| Formula | System | Theory | Remark | Result |
|---|---|---|---|---|
| ZnO (P63mc) with Pb on 6.25% of the Zn sites (2.6×10²¹ cm⁻³) | periodic array of neutral dopants, at the undoped r2SCAN lattice, no spin-orbit coupling | LAK on r²SCAN geometries | not checked against measurements | change in energy with doping of the lowest level arising from valence band edge splitting -0.500 eV; share of the valence-band-edge spectral weight in the lowest split level 8 %; energy shift upon doping of the second-lowest component of the split valence band maximum 0.075 eV; spectral weight of the second-lowest VBM-derived level 76 % |
| bulk SiGe (F-43m) in which Mg substitutes for 6.25% of the Ge (N_Mg = 1.5×10²¹ cm⁻³) | ordered alloy phase, periodic dopants in the neutral charge state, undoped r2SCAN lattice vectors, spin-orbit effects omitted | HSE06 on r²SCAN geometries | not checked against measurements; its carriers are neither clearly free nor bound; the valence band edge is ill-defined | minority-spin VB edge shift (doped − undoped), lowest split level -0.644 eV; minority-spin spectral weight of the lowest level of the split valence band edge 34 %; change in energy with doping of the next-to-lowest level split from the top of the valence band, for minority spin 0.745 eV; spectral weight of the second-lowest VBM-derived level (minority spin) 62 % |
| hexagonal ZnO (P63mc) in which B substitutes for 1.39% of the Zn (dopant concentration 5.9×10²⁰ cm⁻³) | periodic dopants in charge state q = 0, undoped lattice parameters from r2SCAN, w/o SOC | r2SCAN | not checked against measurements | change in energy with doping of the lowest level arising from valence band edge splitting -0.290 eV; share of the valence-band-edge spectral weight in the lowest split level 12 %; energy shift upon doping of the second-lowest component of the split valence band maximum 0.008 eV; spectral weight of the second-lowest VBM-derived level 81 % |
| GaN:Bi (P63mc, [Bi] = 1.2×10²¹ cm⁻³, 2.78% of N sites) | periodic dopants in charge state q = 0, undoped lattice parameters from r2SCAN, w/o SOC | HSE06 on r²SCAN geometries | not checked against measurements | change in energy with doping of the lowest level arising from valence band edge splitting -0.152 eV; share of the valence-band-edge spectral weight in the lowest split level 80 %; energy shift upon doping of the second-lowest component of the split valence band maximum 1.571 eV; spectral weight of the second-lowest VBM-derived level 12 % |
| I-substituted In2O3 (Ia-3, 2.08% of O atoms replaced, dopant density 9.5×10²⁰ cm⁻³) | periodic dopants in charge state q = 0, undoped lattice parameters from r2SCAN, w/o SOC | HSE06 on r²SCAN geometries | not checked against measurements | change in energy with doping of the lowest level arising from valence band edge splitting -0.086 eV; share of the valence-band-edge spectral weight in the lowest split level 34 %; energy shift upon doping of the second-lowest component of the split valence band maximum -0.011 eV; spectral weight of the second-lowest VBM-derived level 49 % |
| 2H-MoS2 (space group P63/mmc) with Hf replacing 4.17% of the Mo atoms (7.7×10²⁰ cm⁻³) | layered bulk, neutral dopants in a periodic supercell, undoped r2SCAN+rVV10 lattice parameters, without SOC | LAK on r²SCAN+rVV10 geometries | not checked against measurements; its carriers just fill a band of the ordered array, and might be free in a random alloy | change in energy with doping of the lowest level arising from valence band edge splitting -0.679 eV; share of the valence-band-edge spectral weight in the lowest split level 10 %; energy shift upon doping of the second-lowest component of the split valence band maximum 0.125 eV; spectral weight of the second-lowest VBM-derived level 87 % |
| 3C-SiC (F-43m) with O on 3.12% of the Si sites (1.5×10²¹ cm⁻³) | periodic array of neutral dopants, at the undoped r2SCAN lattice, site symmetry mm2, no spin-orbit coupling | TASK on r²SCAN geometries | not checked against measurements | minority-spin VB edge shift (doped − undoped), lowest split level -0.069 eV; minority-spin spectral weight of the lowest level of the split valence band edge 31 %; change in energy with doping of the next-to-lowest level split from the top of the valence band, for minority spin 0.049 eV; spectral weight of the second-lowest VBM-derived level (minority spin) 30 %; shift on doping of the third-lowest level into which the valence band edge splits, minority spin 0.186 eV; spectral weight fraction of the third-lowest component of the split valence band edge, minority spin 26 % |
| SiGe (F-43m) with a substitutional vanadium concentration of 1.5×10²¹ cm⁻³ (6.25% of the silicon sublattice) | ordered alloy phase, periodic dopants in the neutral charge state, undoped r2SCAN lattice vectors, spin-orbit effects omitted | LAK on r²SCAN geometries | not checked against measurements | energy shift on doping of the lowest component of the split valence band maximum in the majority-spin channel -0.257 eV; majority-spin spectral weight of the lowest VBM sublevel 80 %; doping-induced shift of the second-lowest level of the split valence band edge (majority spin) 1.962 eV; spectral weight of the 2nd-lowest sublevel of the split VB edge for majority spin 12 % |
| 2H-MoTe2 (space group P63/mmc) with N replacing 2.08% of the Te atoms (5.4×10²⁰ cm⁻³) | layered bulk, neutral dopants in a periodic supercell, undoped r2SCAN+rVV10 lattice parameters, without SOC | r²SCAN on r²SCAN+rVV10 geometries | not checked against measurements; its carriers are neither clearly free nor bound; the valence band edge is ill-defined | minority-spin VB edge shift (doped − undoped), lowest split level -0.269 eV; minority-spin spectral weight of the lowest level of the split valence band edge 41 %; change in energy with doping of the next-to-lowest level split from the top of the valence band, for minority spin 0.291 eV; spectral weight of the second-lowest VBM-derived level (minority spin) 51 % |
| 2H-MoTe2 (space group P63/mmc) with Ru replacing 4.17% of the Mo atoms (5.4×10²⁰ cm⁻³) | bulk layered, fixed cell of the undoped crystal (r2SCAN+rVV10), periodic neutral dopants, C2v site, SOC excluded | TASK on r²SCAN+rVV10 geometries | not checked against measurements; another form is close in energy, and other methods may prefer it | change in energy with doping of the lowest level arising from valence band edge splitting -0.060 eV; share of the valence-band-edge spectral weight in the lowest split level 86 %; energy shift upon doping of the second-lowest component of the split valence band maximum 0.260 eV; spectral weight of the second-lowest VBM-derived level 8 % |
| anatase TiO2 (I41/amd) doped with Si on 1.56% of the Ti sites (4.6×10²⁰ cm⁻³) | periodic dopants in charge state q = 0, undoped lattice parameters from r2SCAN, w/o SOC | LAK on r²SCAN geometries | not checked against measurements | change in energy with doping of the lowest level arising from valence band edge splitting -0.036 eV; share of the valence-band-edge spectral weight in the lowest split level 44 %; energy shift upon doping of the second-lowest component of the split valence band maximum 0.065 eV; spectral weight of the second-lowest VBM-derived level 51 % |
| ZnO:Ge (P63mc, [Ge] = 2.6×10²¹ cm⁻³, 6.25% of Zn sites) | periodic neutral dopants, r2SCAN lattice of the undoped material, dopant site symmetry m, SOC not included | LAK on r²SCAN geometries | not checked against measurements | change in energy with doping of the lowest level arising from valence band edge splitting -0.189 eV; share of the valence-band-edge spectral weight in the lowest split level 16 %; energy shift upon doping of the second-lowest component of the split valence band maximum -0.050 eV; spectral weight of the second-lowest VBM-derived level 36 %; change on doping of the energy of the third-lowest level split off the valence band edge -0.001 eV; percentage spectral weight of the third-lowest split VBM level 13 % |
| Mn-doped 4H-SiC (P6₃mc, 1.56% of Si sites substituted, 7.6×10²⁰ cm⁻³) | uncharged dopants in a regular array, each on a quasi-cubic site next to 4 carbon atoms, r2SCAN lattice as before doping, 3m symmetry at the dopant, SOC ignored | LAK on r²SCAN geometries | not checked against measurements; another form is close in energy, and other methods may prefer it | energy shift on doping of the lowest component of the split valence band maximum in the majority-spin channel -0.078 eV; majority-spin spectral weight of the lowest VBM sublevel 88 %; doping-induced shift of the second-lowest level of the split valence band edge (majority spin) 1.393 eV; spectral weight of the 2nd-lowest sublevel of the split VB edge for majority spin 8 % |
| InN (P63mc) with Ge on 1.39% of the In sites (4.5×10²⁰ cm⁻³) | periodic array of neutral dopants, at the undoped r2SCAN lattice, no spin-orbit coupling | TASK on r²SCAN geometries | not checked against measurements | change in energy with doping of the lowest level arising from valence band edge splitting -0.299 eV; share of the valence-band-edge spectral weight in the lowest split level 8 %; energy shift upon doping of the second-lowest component of the split valence band maximum 0.001 eV; spectral weight of the second-lowest VBM-derived level 89 % |
| substitutionally As-doped HfS2 (P-3m1, 2.08% of S sites, 6.2×10²⁰ cm⁻³) | layered bulk, neutral dopants in a periodic supercell, undoped r2SCAN+rVV10 lattice parameters, without SOC | r²SCAN on r²SCAN+rVV10 geometries | not checked against measurements; the valence band edge is ill-defined | minority-spin VB edge shift (doped − undoped), lowest split level -0.153 eV; minority-spin spectral weight of the lowest level of the split valence band edge 45 %; change in energy with doping of the next-to-lowest level split from the top of the valence band, for minority spin 0.045 eV; spectral weight of the second-lowest VBM-derived level (minority spin) 22 %; shift on doping of the third-lowest level into which the valence band edge splits, minority spin 0.680 eV; spectral weight fraction of the third-lowest component of the split valence band edge, minority spin 25 % |
| diamond:Te (Fd-3m host, 3.12% Te occupancy of the C sites, 5.5×10²¹ dopants per cm³) | neutral dopants in a periodic supercell, lattice constants fixed at the undoped r2SCAN values, 3m site symmetry, without SOC | LAK on r²SCAN geometries | not checked against measurements; another form is close in energy, and other methods may prefer it; its carriers are neither clearly free nor bound | change in energy with doping of the lowest level arising from valence band edge splitting 0.148 eV; share of the valence-band-edge spectral weight in the lowest split level 55 %; energy shift upon doping of the second-lowest component of the split valence band maximum 0.234 eV; spectral weight of the second-lowest VBM-derived level 28 % |
| I-doped SnO2 (P42/mnm, 3.12% of O sites substituted, 1.7×10²¹ cm⁻³) | periodic neutral dopants, r2SCAN lattice of the undoped material, dopant site symmetry m, SOC not included | LAK on r²SCAN geometries | not checked against measurements; the host is distorted throughout the cell; another form is close in energy, and other methods may prefer it | change in energy with doping of the lowest level arising from valence band edge splitting -0.224 eV; share of the valence-band-edge spectral weight in the lowest split level 65 %; energy shift upon doping of the second-lowest component of the split valence band maximum 0.320 eV; spectral weight of the second-lowest VBM-derived level 13 % |
| 2H-MoTe2 (space group P63/mmc) with Sb replacing 2.08% of the Te atoms (5.4×10²⁰ cm⁻³) | layered bulk, neutral dopants in a periodic supercell, undoped r2SCAN+rVV10 lattice parameters, without SOC | r²SCAN on r²SCAN+rVV10 geometries | not checked against measurements | change in energy with doping of the lowest level arising from valence band edge splitting -0.316 eV; share of the valence-band-edge spectral weight in the lowest split level 10 %; energy shift upon doping of the second-lowest component of the split valence band maximum 0.074 eV; spectral weight of the second-lowest VBM-derived level 89 % |
| 2H-WS2 (space group P63/mmc) with Si replacing 2.08% of the S atoms (7.7×10²⁰ cm⁻³) | layered bulk, neutral dopants in a periodic supercell, undoped r2SCAN+rVV10 lattice parameters, without SOC | LAK on r²SCAN+rVV10 geometries | not checked against measurements; the valence band edge is ill-defined | change in energy with doping of the lowest level arising from valence band edge splitting -0.289 eV; share of the valence-band-edge spectral weight in the lowest split level 43 %; energy shift upon doping of the second-lowest component of the split valence band maximum 0.355 eV; spectral weight of the second-lowest VBM-derived level 55 % |
| diamond:Tl (Fd-3m host, 1.56% Tl occupancy of the C sites, 2.8×10²¹ dopants per cm³) | periodic dopants in charge state q = 0, undoped lattice parameters from r2SCAN, w/o SOC | HSE06 on r²SCAN geometries | not checked against measurements; the valence band edge is ill-defined | energy shift on doping of the lowest component of the split valence band maximum in the majority-spin channel -0.715 eV; majority-spin spectral weight of the lowest VBM sublevel 62 %; doping-induced shift of the second-lowest level of the split valence band edge (majority spin) 1.225 eV; spectral weight of the 2nd-lowest sublevel of the split VB edge for majority spin 32 % |
| InAs (F-43m) with Sn on 6.25% of the As sites (1.1×10²¹ cm⁻³) | periodic array of neutral dopants, at the undoped r2SCAN+rVV10 lattice, no spin-orbit coupling | TASK on r²SCAN geometries | not checked against measurements | change in energy with doping of the lowest level arising from valence band edge splitting -0.589 eV; share of the valence-band-edge spectral weight in the lowest split level 19 %; energy shift upon doping of the second-lowest component of the split valence band maximum 0.338 eV; spectral weight of the second-lowest VBM-derived level 79 % |
| substitutionally Re-doped HfS2 (P-3m1, 4.17% of Hf sites, 6.2×10²⁰ cm⁻³) | layered bulk, neutral dopants in a periodic supercell, undoped r2SCAN+rVV10 lattice parameters, without SOC | TASK on r²SCAN+rVV10 geometries | not checked against measurements | energy shift on doping of the lowest component of the split valence band maximum in the majority-spin channel -0.042 eV; majority-spin spectral weight of the lowest VBM sublevel 8 %; doping-induced shift of the second-lowest level of the split valence band edge (majority spin) 0.000 eV; spectral weight of the 2nd-lowest sublevel of the split VB edge for majority spin 92 % |
| MgZnO2 (Pmc21) with 6.25% of the Mg sites occupied by Sb (1.3×10²¹ cm⁻³) | ordered alloy host, neutral dopants in a periodic supercell, lattice fixed at undoped r2SCAN values, C_s site, without spin-orbit coupling | HSE06 on r²SCAN geometries | not checked against measurements; another form is close in energy, and other methods may prefer it; the valence band edge is ill-defined | change in energy with doping of the lowest level arising from valence band edge splitting -0.141 eV; share of the valence-band-edge spectral weight in the lowest split level 46 %; energy shift upon doping of the second-lowest component of the split valence band maximum 0.088 eV; spectral weight of the second-lowest VBM-derived level 39 % |